Simulation summary

crystal & space group & case & method & remark & result \\
\hline
iridium & Fm-3m & defect pair of silicon and off-center oxygen, each replacing one iridium atom,, separated by 4.53 Å, their lattice sites by 3.85 Å, no host atom adjacent to both, 3 Ir around O, 108-site supercell & RPBE on rescaled r2SCAN geometries & the same calculation in r2SCAN missed its lab check on indium's pairs in Cu and Ag; may include binding to the vacancy beside O; the interaction reaches far, so further shells and periodic images may matter & pair binding energy (positive when binding is favorable) -0.105 eV \\
one Cl atom on free-standing graphene with a divacancy whose 4 rim atoms each carry one H & - & - & rev-vdW-DF2 on r2SCAN+rVV10 geometries & barely checked against measurements & atomic binding energy at the strongest binding site (free-atom reference, exothermic positive) 1.45 eV; energy relative to ½ Cl$_{2}$, at its deepest site -0.03 eV; deepest-site energy with respect to the adsorbed atom on the undefected layer -0.39 eV \\
one Se atom on free-standing graphene with a four-atom hole (one C and its three neighbours) & - & - & r2SCAN+rVV10 & barely checked against measurements; a lower site may be missing & atomic binding energy at the strongest binding site (free-atom reference, exothermic positive) 3.74 eV \\
cobalt & Fm-3m & substitutional-interstitial Mn-N pair (Mn on the Co site), 108-atom host supercell & RPBE on rescaled r2SCAN geometries & not checked against measurements; the functionals find different magnetic states & maximum binding energy among the configurations examined (attraction positive) 0.240 eV \\